DFT results

Formula  Space group  Case  Functional  Remark  Result
MnI2O6  P21  N substituting for O (site 6 of 6), 8.33% N  HSE  not the ground state  calculated energy gap between occupied and unoccupied states 1.745 eV; total magnetic moment per cell 9 Bohr magnetons; maximum atom-resolved spin moment 4.554 Bohr magnetons
InSbTe₂  P4/mmm, tetragonal  neutral Sb vacancy defect (Vac(Sb)), supercell of 32 atoms  GGA-PBEsol  -  calculated energy gap between occupied and unoccupied states 0.000 eV
Ba2PoMnO6  Fm-3m  neutral Mn-on-Po antisite, 40-atom cell  r²SCAN  not the ground state; doubtful: the moment doesn't fit the electron count, so bands are partly filled on this k-mesh  calculated energy gap between occupied and unoccupied states 0.000 eV
SnCsSb  P6₃mc, hexagonal  Si on the Sb site (Si(Sb)), substituted fraction x = 1/8  r²SCAN  doubtful: the moment doesn't fit the electron count, so bands are partly filled on this k-mesh  calculated energy gap between occupied and unoccupied states 0.000 eV
beta-MoSi₂  -  Pb on the Mo site (Pb(Mo)), substituted fraction x = 1/9  GGA-PBEsol  -  calculated energy gap between occupied and unoccupied states 0.000 eV
ZnCu₂GeTe₄  I-4, tetragonal  Cd on the Zn site (Cd(Zn)), substituted fraction x = 1/4  HSE  -  calculated energy gap between occupied and unoccupied states 0.693 eV
Rh₃La₇  P6₃mc, hexagonal  Y on the La site (Y(La)) (site 2 of 3), substituted fraction x = 1/28  HSE  -  calculated energy gap between occupied and unoccupied states 0.000 eV
CuB2C8N8  -  P substituting for N (site 1 of 3) in a sheet, 1 in 8  r²SCAN  -  calculated energy gap between occupied and unoccupied states 1.621 eV
Pb4SSe3  Imm2  neutral S vacancy, 32-atom cell  HSE  -  calculated energy gap between occupied and unoccupied states 0.000 eV
stannite CdCu₂SiTe₄  -  Ir on the Cd site (Ir(Cd)), substituted fraction x = 1/4  HSE  doubtful: a missing or small moment may come from starting with too little spin, or none  calculated energy gap between occupied and unoccupied states 0.000 eV
Al₂Ga₄AsSb₅  P3m1, trigonal  Bi on the Sb site (Bi(Sb)) (site 3 of 5), substituted fraction x = 1/20  HSE  -  calculated energy gap between occupied and unoccupied states 0.196 eV
Bi₂In₂Se₅  P-3m1, trigonal  -  PBEsol+D3  -  calculated energy gap between occupied and unoccupied states 0.000 eV
AlCrZnS₄  Imma, orthorhombic  Pb on the Al site (Pb(Al)), substituted fraction x = 1/4  HSE  doubtful: the moment doesn't fit the electron count, so bands are partly filled on this k-mesh  calculated energy gap between occupied and unoccupied states 0.000 eV; total magnetic moment per cell 11.5 Bohr magnetons; maximum atom-resolved spin moment 2.931 Bohr magnetons
PtTiS₃Se  P3m1, trigonal  P on the S site (P(S)) (site 3 of 3), substituted fraction x = 1/12  HSE06+D3(BJ)  -  calculated energy gap between occupied and unoccupied states 0.000 eV
SnSiGe₂  Pm, monoclinic  -  GGA-PBEsol  -  calculated energy gap between occupied and unoccupied states 0.000 eV
PbSnSSe  P2/m  -  HSE  -  calculated energy gap between occupied and unoccupied states 0.188 eV
SiGe₅N₈  Pm, monoclinic  neutral Ge vacancy defect (Vac(Ge)) (site 3 of 5), supercell of 28 atoms  HSE  -  calculated energy gap between occupied and unoccupied states 1.478 eV; total magnetic moment per cell 4 Bohr magnetons; maximum atom-resolved spin moment 0.619 Bohr magnetons
scheelite VLuO₄  -  Ag on the vanadium site (Ag(V)), substituted fraction x = 1/4  r2SCAN50  -  calculated energy gap between occupied and unoccupied states 5.194 eV
Ba2In2O5  P4/mmm  Hg substituting for In, 1 in 8  GGA-PBEsol  doubtful: the moment doesn't fit the electron count, so bands are partly filled on this k-mesh  calculated energy gap between occupied and unoccupied states 0.000 eV
Ga₂In₅P₃As₄  Cm, monoclinic  neutral In vacancy defect (Vac(In)) (site 3 of 5), supercell of 42 atoms  TM  doubtful: the moment doesn't fit the electron count, so bands are partly filled on this k-mesh  calculated energy gap between occupied and unoccupied states 0.000 eV
ZnPdF₄  I-4, tetragonal  neutral Pd vacancy defect (Vac(Pd)), supercell of 24 atoms  DSH  -  calculated energy gap between occupied and unoccupied states 2.544 eV; maximum atom-resolved spin moment 0.768 Bohr magnetons
Zn₇HgS₄Te₄  P3m1, trigonal  neutral Zn vacancy defect (Vac(Zn)) (site 4 of 7), supercell of 48 atoms  GGA-PBEsol  -  calculated energy gap between occupied and unoccupied states 0.000 eV
Ag2CoAlF7  Imma  -  GGA-PBEsol  doubtful: two programs disagree under PBEsol  calculated energy gap between occupied and unoccupied states 0.169 eV
SnAu₄Sr  F-43m, cubic  Li on the Au site (Li(Au)), substituted fraction x = 1/16  r2SCAN+rVV10  -  calculated energy gap between occupied and unoccupied states 0.000 eV